First-principles data

According to r2SCAN+D3, tetragonal scheelite BiVO4 (space group I41/a) has a theoretical band gap of 2.4 eV.
According to G0W0 with spin-orbit coupling, Li2TlBi3F16 (space group P-4) has a theoretical band gap of 4.3 eV.